Simulation summary

missing Ge atom in free-standing puckered monolayer GeS by dielectric-dependent range-separated hybrid r2SCAN (remark: one charge is never the lowest in HSE06 (negative U); such values missed their lab check) → (−/0) level relative to the valence band maximum 2.10 eV, (−/0) level's depth below the conduction band minimum 1.36 eV, (0/-1) charge transition level relative to the vacuum level -4.04 eV, (2−/−) level relative to the valence band maximum 2.09 eV, (2−/−) level's depth below the conduction band minimum 1.37 eV, (-1/-2) charge transition level relative to the vacuum level -4.05 eV
zinc-blende BAs, arsenic-on-boron antisite defect complexed with an interstitial hydrogen atom, ground-state structure at each charge state q by DD-r2SCAN (remark: not checked against measurements) → (0/+) level relative to the valence band maximum 1.50 eV, pressure coefficient of ε(+1/0) − E_V -2 meV/GPa, d(E_C − E_T)/dp, +1/0 level -4 meV/GPa
diamond-cubic Ge (space group Fd-3m), N on Ge's site, in its lowest form at each charge by DFT-HSE06 → (0/+) level relative to the valence band maximum 0.24 eV, pressure coefficient of ε(+1/0) − E_V 13 meV/GPa, d(E_C − E_T)/dp, +1/0 level 39 meV/GPa
2H-MoSe2, substitutional nitrogen on the selenium site by r2SCAN+rVV10 with HSE06 band edges (remark: this method missed its lab check) → (−/0) level relative to the valence band maximum 0.27 eV, (−/0) level's depth below the conduction band minimum 1.12 eV